At the ωB97M-V//ωB97X-D3(BJ) level, gaseous GeCl3(NCO) (name: trichloro(isocyanato)germane) shows a Cl 3p character of the excess-electron orbital in the relaxed anion of 47 %, a Ge 4s character of the excess-electron orbital in the relaxed anion of 30 %, a Ge 4p character of the excess-electron orbital in the relaxed anion of 14 % and a r.m.s. radius of the attached electron's orbital in the geometry-optimised anion of 2.2 Å. According to r²SCAN on HSE06 geometries, interstitial Co in monoclinic HfO2 (P21/c) (charge +3, spin 1, about Ci symmetry, nucleus: Hf with 7 O at 2.01 to 2.30 Å, 4.72 Å from the atom with the most spin, mean of 2 alike) has a spin density integrated over the atom's Voronoi cell of 0.003 electrons. At the PBEsol on r²SCAN geometries level, Sc_Zn at the (111) intrinsic stacking fault in zinc telluride (F-43m, no. 216) (net charge +1 e) (remark: not checked against measurements) shows a dopant segregation energy at the site closest to the fault plane, taken from the side of the polar fault with the lower dopant energy, negative values meaning segregation is favored of -0.059 eV. According to r²SCAN on PBEsol geometries, randomly placed interstitial C atoms in RuAl (Pm-3m) (6.1 per 100 lattice sites) has an approximate Ru share of the projected DOS at the Fermi level of 98 %, an approximate Al share of the projected DOS at the Fermi level of 1 % and an approximate C share of the projected DOS at the Fermi level of 2 %. According to PBEsol, the band of the bend of OH bonded to two Al (the 3rd highest in wavenumber of 3 such; one mode per cell) at the reacting site after the step O-H* + Hf(OMe)4 → O-Hf(OMe)3* + MeOH on hydroxylated α-Al2O3(0001) with a bridging OH density of 15.3 nm⁻² (supercell cross-section 1.4 nm²) (remark: such values missed their lab check in r2SCAN+rVV10; the product may have lower forms) has a harmonic frequency of 1036 cm^-1. According to ωB97M-V//ωB97X-D3(BJ), gaseous MoOCl3 (name: trichlorooxomolybdenum) has a Mo 4d character of the excess-electron orbital in the relaxed anion of 66 %, a Cl 3p character of the excess-electron orbital in the relaxed anion of 26 %, an O 2p character of the excess-electron orbital in the relaxed anion of 4 % and a r.m.s. radius of the attached electron's orbital in the geometry-optimised anion of 1.6 Å. According to PBEsol + Landauer transport, Al at the Σ3(110) twist GB in bcc Mo (sitting substitutionally on Mo positions, solute excess counted as 1.19 solute atoms per nm²) (remark: the same calculation in r2SCAN missed its lab check on pure metals' clean boundaries; the solute hardly binds there; the solute's site lies off the boundary plane; may not be converged) has an excess specific resistance relative to the clean boundary of 0.112 fΩ m², an area-normalized resistance of 0.853 fΩ m², a mean electron reflectivity of 50.5 % and an area-normalized Landauer conductance of 0.5922 ×10¹⁵ S/m². At the DD-r²SCAN level, the v_Zn–H_i center in IGZO (P2/m, no. 10) (ordered cations, spin moment of 1 μB in the 0 charge state and 0 μB in the -1 charge state) (remark: one charge is never the lowest (negative U); such values missed their lab check) shows an effective phonon energy ħΩ in charge state 0, along the 0/-1 configuration coordinate of 23 meV, an E_rel (q = -1, from the q = 0 geometry) of 1.59 eV, a Huang–Rhys factor in charge state -1, starting from the geometry of charge state 0 of 46, an effective phonon energy ħΩ in charge state -1, along the 0/-1 configuration coordinate of 32 meV and a spectral width of the emission at T = 0 K (e⁻ capture, initial q = 0) of 0.46 eV. According to HSE06 + Boltzmann transport with a constant relaxation time, CaGe2 (P63mc) (r2SCAN structure) (remark: the same calculation in r2SCAN missed its lab check on Hall coefficients for a constant mean free path; the mean Hall coefficient's sign depends on the scattering that is assumed) has a normal Hall coefficient at 295 K (low field along a, negative for n-type conduction) of 45.6 ×10⁻¹⁰ m³/C, a low-field ordinary Hall coefficient R_H at 295 K for B ∥ c of -1.53 ×10⁻¹⁰ m³/C and a directionally averaged low-field Hall coefficient R_0 at T = 295 K of 29.9 ×10⁻¹⁰ m³/C. At the B3LYP-D4/C-PCM level, the fifth transition state in the aqueous cleavage of the Si-N bond of Si(NH2)2F-NHSiH3 (a cluster model of silicon nitride) by water (2 further explicit waters, in pure water, associative path; at this point: Si-N breaks) shows a silicon–nitrogen separation along the bond to the leaving group of 2.515 Å and an imaginary frequency (absolute value) of 87 cm^-1. According to r²SCAN with a full core hole, an O atom (neighbours Zn at 2.02 Å (which has 4 O), In at 2.15 Å (5 O), In at 2.15 Å (6 O), In at 2.17 Å (5 O)) in amorphous In-Ga-Zn oxide (In:Ga:Zn = 1:1:2) (defect-free, quenched sample 2, 1 eV broadening, energy scale calibrated to ZnO's measured peak) (remark: not checked against measurements; a learned potential made the glass) has an O K-edge σ_abs at peak 1 of 3 of 0.91 Mb, an oxygen K-edge photoabsorption cross section at peak 2 of 3 of 0.87 Mb and an O K-edge NEXAFS cross section at the 3rd of 3 maxima of 0.82 Mb. At the transition-state theory on r²SCAN+rVV10 level, the reaction HfCl4 → HfCl3* + Cl* at a full inhibitor layer of aniline (bound by aniline → C6H6N* + H*; 4.5 per nm²), less one molecule per cell, on bare C54-TiSi2(001) (1.57 nm² cell, gas at 10 Pa) (remark: not checked against measurements; from a constrained structure, not a true saddle; the inhibitors move aside, over an unknown barrier; the product can fall back, so it assumes a further step that takes 1 s; the slab has a lower form; the top may be a constrained point on the way into the layer; with estimated vibrations) shows a base-10 logarithm of the per-site net rate in s⁻¹ at 150 °C, assuming no competing reactions of -7.0, a base-10 logarithm of the per-site net rate in s⁻¹ at 250 °C, assuming no competing reactions of -8.3 and a base-10 logarithm of the per-site net rate in s⁻¹ at 350 °C, assuming no competing reactions of -9.1. At the optB88-vdW//r²SCAN+rVV10 level, (1-ethyl-1,4-cyclohexadiene)(ethylbenzene)ruthenium adsorbed on a full inhibitor layer of butanal (bound by butanal → C4H7O* + ½ H2; 3.8 per nm²), less one molecule per cell, on Ru(0001) (clean surface) (simulation cell cross-section 1.57 nm²) (remark: not checked against measurements) shows an adsorption energy for molecular (undissociated) adsorption, negative if favourable of -1.10 eV. At the PBEsol level, the band of the twist of SiH2 bonded to C and Ge (mixed with the rock of CH3 bonded to Si; one mode per cell) at the reacting site after the step SiH3CH3(g) → SiH2CH3* + H* (at neighbouring atoms of two dimers in one row (bare Si and bare Ge)) on Si(001)-2×1 surface without adsorbates (supercell cross-section 2.4 nm²) (remark: not checked against measurements; the product may have lower forms) shows an IR intensity per cell with the field normal to the surface of 0.0 km/mol. At the harmonic transition-state theory on RPBE//rev-vdW-DF2 level, the reaction Cu(iPr-amd)* → Cu* + iPr-amd* on Cu(111) (iPr-amd: N,N'-diisopropylacetamidinate) shows a log10 of the forward rate constant in s⁻¹ at 200 °C of 4.5, a log10 of the forward rate constant in s⁻¹ at 300 °C of 5.8, a log10 of the forward rate constant in s⁻¹ at 400 °C of 6.8, a log₁₀(k_−1/s⁻¹), reverse step, per site with θ = 1 for each reacting adsorbate, T = 300 °C of 8.8 and a log10 of the reaction probability per incident gas molecule at 300 °C of -3.9. At the HSE06 on r²SCAN geometries level, an O atom (bonded to 1 In and 2 Ga; 2.99 Å from the defect) at interstitial H (charge -1; as H on metal; nearest metals Ga at 1.6 Å, Ga at 2.9 Å, Ga at 3.1 Å, In at 3.2 Å and In at 3.2 Å) in amorphous oxide with a metal composition of In:Ga:Zn = 1:4:1 (remark: such values missed their lab check; a learned potential made the glass; usually not the lowest form at this charge; includes a lasting rearrangement of the glass) shows a ¹⁷O quadrupole coupling C_Q (eQV_zz/h) of 6.91 MHz. At the LAK on r²SCAN geometries level, a Zn atom (bonded to 5 O at 1.93 to 2.21 Å) in amorphous oxide with a metal composition of In:Ga:Zn = 2:2:1 (quenched sample no. 4, free of defects) (remark: such values missed their lab check; a learned potential made the glass) shows a ⁶⁷Zn quadrupolar coupling constant C_Q of -19.5 MHz. At the r²SCAN-D4/SMD//B3LYP-D4 level, hydrolysis of the Si–Ge bond in the SiGe cluster model Si(OH)3-GeH3 by H2O in aqueous solution (in neat water with 3 additional explicit waters, associative route) (remark: this method missed its lab check; in ωB97M-V/SMD it lies below a neighboring minimum, so is no barrier from that side) shows a G_rel of the 1st TS (forming Si–O bond, 25 °C, zero at separated reactants) of 54.1 kJ mol⁻¹ and a Gibbs free energy of TS3 (H transfer) relative to the separated reactants at 25 °C of 27.0 kJ mol⁻¹. At the PBE0-D3(BJ)//ωB97X-D3(BJ) level, the reactant complex (RC) of the protolysis CoCl2(g) + N2H4(g) → Co(NH2NH)Cl(g) + HCl(g) (quartet state) (remark: not checked against measurements) shows a relative enthalpy at 298 K (vs. separated reactants) of -124.6 kJ mol⁻¹. At the r²SCAN on r²SCAN+rVV10 geometries level, a surface Si atom (bonded to 3 Co and 3 Si, and to O of the adsorbate; level with the adsorbate-free surface's top heavy atom) beside intact adsorbed AlMe2(OiPr) on clean Si-Co-Si trilayer-terminated CoSi2(111) (areal coverage of 0.91 per square nanometer) (remark: at best metastable, as a reacted form is lower) shows an initial-state Bader charge of Si (no core hole) of 1.09 e and a Si Bader charge (core-hole state, incl. hole charge) of 0.26 e. At the transition-state theory on r²SCAN+rVV10 level, WCl5 adsorbed on a full inhibitor layer of (dimethylamino)trimethylsilane (bound by SiMe3(NMe2) + H* → SiC3H9* + C2H7N; 2.8 per nm²), less one molecule per cell, on amorphous SiO2 with 4.1 OH/nm² (1.45 nm² supercell, gas pressure 10 Pa) (remark: not checked against measurements; one patch of a glass that a learned potential made; the slab has a lower form; with estimated vibrations) shows a base-10 logarithm of the equilibrium fractional coverage of the intact adsorbate at 400 °C, without reactions of -7.3. At the ωB97X-D3(BJ) level, the gas-phase reaction HfCp2Cl2 + SiH(OSiH3)3 → HfHCp2Cl + SiCl(OSiH3)3 (second reactant: a molecular model of a hydride; surface modeled: silica) shows a transition-state entropy at 298 K and 1 bar (relative to the separated reactants, singlet path) of -208.0 J/(mol K) and a zero-point contribution to the transition-state enthalpy (relative to the separated reactants, singlet path) of 2.3 kJ/mol. According to r²SCAN + T-matrix and Boltzmann transport, a C_Mg center in rock-salt magnesium oxide (defect charge +2, C in a relaxed off-site position, scattering by free carriers excluded, 1e20 defects per cm³, at 300 K within the RTA) (remark: this method missed its lab check on dopants that give free carriers; the defect's scattering is probably a little low) has a phonon frequency at 50% cumulative lattice thermal conductivity of 4.9 THz and a phonon mean-free-path threshold below which 50% of heat conduction occurs of 31 nm. According to optB88-vdW//rev-vdW-DF2, NH3 coadsorbed with acac on Ir(111) (acac preadsorbed at 1.9 nm⁻²) (1.61 nm² cell, acac: acetylacetonate) (remark: the same calculation in rev-vdW-DF2 missed its lab check on clean surfaces; the clean surface's cell may differ in width) has an adsorption energy difference from the bare surface (positive if weaker) of -0.12 eV.